DFT results

Calculations on BaBe2(BO3)F3 in P63 with r²SCAN with spin–orbit coupling yield a valence-band spin-splitting energy of 0.00 meV and a conduction-band spin splitting of 0.00 meV. With r²SCAN with spin–orbit coupling, we obtain for Cs4SnSiSe6 in Cm a valence-band spin-splitting energy of 0.00 meV, a valence-band spin-splitting coefficient α of 0.10 eV Å and a conduction-band spin splitting of 0.00 meV. Calculations on Ba<sub>2</sub>YF<sub>7</sub> in Pnma, #62 with r²SCAN with spin–orbit coupling yield a valence-band spin-splitting energy of 0.00 meV, a valence-band spin-splitting coefficient α of 0.00 eV Å, a conduction-band spin splitting of 0.00 meV and a conduction-band spin-splitting coefficient α of 0.00 eV Å. Calculations on Ca<sub>2</sub>InSbO<sub>6</sub> in C2/m, #12 with r²SCAN with spin–orbit coupling yield a valence-band spin-splitting energy of 0.00 meV, a valence-band spin-splitting coefficient α of 0.00 eV Å, a conduction-band spin splitting of 0.00 meV and a conduction-band spin-splitting coefficient α of 0.00 eV Å. With r²SCAN with spin–orbit coupling, we obtain for CsRb<sub>2</sub>BAs<sub>2</sub> in C2/c, #15 a valence-band spin-splitting energy of 0.00 meV, a valence-band spin-splitting coefficient α of 0.00 eV Å, a conduction-band spin splitting of 0.00 meV and a conduction-band spin-splitting coefficient α of 0.00 eV Å. With r²SCAN with spin–orbit coupling, we obtain for CaCF in C2/m, #12 a valence-band spin-splitting energy of 0.00 meV, a valence-band spin-splitting coefficient α of 0.00 eV Å, a conduction-band spin splitting of 0.00 meV and a conduction-band spin-splitting coefficient α of 0.00 eV Å. Calculations on CsAcSnS<sub>4</sub> in P2<sub>1</sub>/m, #11 with r²SCAN with spin–orbit coupling yield a valence-band spin-splitting energy of 0.00 meV, a valence-band spin-splitting coefficient α of 0.00 eV Å, a conduction-band spin splitting of 0.00 meV and a conduction-band spin-splitting coefficient α of 0.00 eV Å. With r²SCAN with spin–orbit coupling, we obtain for NaLi<sub>2</sub>Ba<sub>3</sub>H<sub>9</sub> in P-3m1, #164 a valence-band spin-splitting energy of 0.00 meV, a valence-band spin-splitting coefficient α of 0.00 eV Å, a conduction-band spin splitting of 0.00 meV and a conduction-band spin-splitting coefficient α of 0.00 eV Å. Calculations on Ag2ScInS4 in I-4 with r²SCAN with spin–orbit coupling yield a valence-band spin-splitting energy of 17 meV and a conduction-band spin splitting of 0.00 meV. Calculations on NH4K5Zn4Sn5S17 in I-4m2 with r²SCAN with spin–orbit coupling yield a valence-band spin-splitting energy of 0.00 meV and a conduction-band spin splitting of 0.00 meV. Calculations on magnesium aluminium hydride in P-3m1, #164 with r²SCAN with spin–orbit coupling yield a valence-band spin-splitting energy of 0.00 meV, a valence-band spin-splitting coefficient α of 0.00 eV Å, a conduction-band spin splitting of 0.00 meV and a conduction-band spin-splitting coefficient α of 0.00 eV Å. With r²SCAN with spin–orbit coupling, we obtain for LaCuO3 in Ama2 a valence-band spin-splitting energy of 16 meV and a conduction-band spin splitting of 15 meV. Calculations on UBa2Cs2S6 in C2/m with r²SCAN with spin–orbit coupling yield a valence-band spin-splitting energy of 0.00 meV, a valence-band spin-splitting coefficient α of 0.00 eV Å, a conduction-band spin splitting of 0.00 meV and a conduction-band spin-splitting coefficient α of 0.00 eV Å. Calculations on MoTeS in R3m with r²SCAN with spin–orbit coupling yield a valence-band spin-splitting energy of 0.00 meV and a conduction-band spin splitting of 23 meV. With r²SCAN with spin–orbit coupling, we obtain for C2H4LiNaO5 in P-1 a valence-band spin-splitting energy of 0.00 meV, a valence-band spin-splitting coefficient α of 0.00 eV Å, a conduction-band spin splitting of 0.00 meV and a conduction-band spin-splitting coefficient α of 0.00 eV Å. With r²SCAN with spin–orbit coupling, we obtain for C<sub>13</sub>H<sub>12</sub>BrCl<sub>2</sub>NO<sub>5</sub> in P-1, #2 a valence-band spin-splitting energy of 0.00 meV, a valence-band spin-splitting coefficient α of 0.00 eV Å, a conduction-band spin splitting of 0.00 meV and a conduction-band spin-splitting coefficient α of 0.00 eV Å.